{"formula": "the gas-phase dissociation RuF3 → RuF2 + F", "xc": "r2SCAN-D4//ωB97X-D3(BJ)", "remark": "not checked against measurements", "bond dissociation energy at 0 K [eV]": 3.48}
{"formula": "reaction C2H5Br(g) → CH2Br(g) + CH3(g)", "case": "parent molecule: bromoethane", "xc": "PBE0-D3(BJ)//ωB97X-D3(BJ)", "remark": "not checked against measurements", "bond dissociation energy at 0 K [eV]": 3.73}
{"formula": "the gas-phase dissociation B(CO) → B + CO", "xc": "CCSD(T)//ωB97X-D3(BJ)", "remark": "not checked against measurements", "bond dissociation energy at 0 K [eV]": 0.74}
{"formula": "gas-phase dissociation GeEt2 → GeEt + C2H5", "xc": "PBE0-D3(BJ)//ωB97X-D3(BJ)", "remark": "not checked against measurements", "bond dissociation energy at 0 K [eV]": 2.46}
{"formula": "reaction CF3CHO(g) → CF3(g) + HCO(g)", "case": "parent molecule: trifluoroacetaldehyde", "xc": "PBE0-D3(BJ)//ωB97X-D3(BJ)", "remark": "not checked against measurements", "bond dissociation energy at 0 K [eV]": 3.38}
{"formula": "the gas-phase dissociation AlH(tBu) → AlH + tBu", "xc": "CCSD(T)//ωB97X-D3(BJ)", "remark": "not checked against measurements", "bond dissociation energy at 0 K [eV]": 1.41}
{"formula": "the gas-phase dissociation RuCl2(CO)4 → RuCl(CO)4 + Cl", "xc": "B2GP-PLYP-D3(BJ)//ωB97X-D3(BJ)", "remark": "not checked against measurements", "bond dissociation energy at 0 K [eV]": 3.06}
{"formula": "removal of one hydrogen atom from an isolated MgH2 molecule to leave MgH", "xc": "ωB97M-V//ωB97X-D3(BJ)", "remark": "not checked against measurements", "bond dissociation energy at 0 K [eV]": 3.06}
{"formula": "gas-phase dissociation MoCp2(NH2) → MoCp(NH2) + Cp", "xc": "r2SCAN-D4//ωB97X-D3(BJ)", "remark": "not checked against measurements", "bond dissociation energy at 0 K [eV]": 3.35}
{"formula": "removal of one fluorine atom from an isolated Nb(SiH3)F4 molecule to leave Nb(SiH3)F3", "xc": "B2GP-PLYP-D3(BJ)//ωB97X-D3(BJ)", "remark": "not checked against measurements", "bond dissociation energy at 0 K [eV]": 5.26}
{"formula": "gas-phase dissociation SnF4(NCMe) → SnF4 + MeCN", "case": "NCMe: acetonitrile", "xc": "B2GP-PLYP-D3(BJ)//ωB97X-D3(BJ)", "remark": "not checked against measurements", "bond dissociation energy at 0 K [eV]": 0.79}
{"formula": "gas-phase dissociation RhMe(CO) → RhMe + CO", "xc": "B2GP-PLYP-D3(BJ)//ωB97X-D3(BJ)", "remark": "not checked against measurements; a ground state's spin is unsure", "bond dissociation energy at 0 K [eV]": 2.37}
{"formula": "reaction Mo(CO)4(N2)(g) → Mo(CO)4(g) + N2(g)", "xc": "PBE0-D3(BJ)//ωB97X-D3(BJ)", "remark": "not checked against measurements", "bond dissociation energy at 0 K [eV]": 0.88}
{"formula": "the gas-phase dissociation TiFCl → TiCl + F", "xc": "CCSD(T)//ωB97X-D3(BJ)", "remark": "not checked against measurements", "bond dissociation energy at 0 K [eV]": 6.55}
{"formula": "reaction SnH2(AsH3)(g) → SnH2(g) + AsH3(g)", "xc": "r2SCAN-D4//ωB97X-D3(BJ)", "remark": "not checked against measurements", "bond dissociation energy at 0 K [eV]": 0.59}
{"formula": "removal of one hydrogen atom from an isolated GaH(AsH3) molecule to leave Ga(AsH3)", "xc": "B2GP-PLYP-D3(BJ)//ωB97X-D3(BJ)", "remark": "not checked against measurements", "bond dissociation energy at 0 K [eV]": 2.73}